TiNbSn4 (space group I4/mcm, no. 140), substitutional Mo on the Nb site (Mo_Nb), 1-in-4 replacement | WC | density of states within about 0.4 eV of the Fermi level 0.638 states/eV per atom
LiBa5Nb4O15 (space group R-3m, no. 166) | TM | density of states within about 0.4 eV of the Fermi level 0.150 states/eV per atom
MgTiRh4Zn2 (space group P4/mmm, no. 123), substitutional Cd on the Zn site (Cd_Zn) (site 1 of 2), 1-in-8 replacement | r2SCAN+SOC | density of states within about 0.4 eV of the Fermi level 0.402 states/eV per atom
CaPd2O4 (space group I41/a, no. 88), neutral vacant Ca site (Va_Ca), 28-atom supercell | AM05 | density of states within about 0.4 eV of the Fermi level 0.809 states/eV per atom
HfTi2VSi8 (space group P1, no. 1), neutral vanadium on the Si site (next to 2 Hf, 2 Si and 4 Ti), 36-atom supercell | HSE06 | density of states within about 0.4 eV of the Fermi level 0.270 states/eV per atom
Sc3As2Te (space group P63/mmc, no. 194), substitutional P on the Te site (P_Te), 1-in-8 replacement | r2SCAN | density of states within about 0.4 eV of the Fermi level 0.285 states/eV per atom
CaLa2CSn (space group P4/mmm, no. 123), neutral interstitial La (La_i), 30-atom supercell | PBEsol | density of states within about 0.4 eV of the Fermi level 0.495 states/eV per atom
HfNbNiGe2 (space group C2/m, no. 12), substitutional Pt on the Ni site (Pt_Ni), 1-in-6 replacement | HSE12s | density of states within about 0.4 eV of the Fermi level 0.372 states/eV per atom
Mg2NbRh4In (space group P4/mmm, no. 123) | HSE06 | density of states within about 0.4 eV of the Fermi level 0.224 states/eV per atom
V5Se4 (space group I4/m) | HISS (remark: doubtful: a missing or small moment may come from starting with too little spin, or none) | density of states within about 0.4 eV of the Fermi level 0.357 states/eV per atom
ZrCl, two-dimensional structure | SOGGA | density of states within about 0.4 eV of the Fermi level 0.477 states/eV per atom
SrCuTeO6 (space group P312), neutral Te interstitial, 27-atom cell | PBEsol | density of states within about 0.4 eV of the Fermi level 0.178 states/eV per atom | spin polarisation near the Fermi level -74.62 % | net spin moment of the cell 3 μB | largest spin moment on one atom 0.700 μB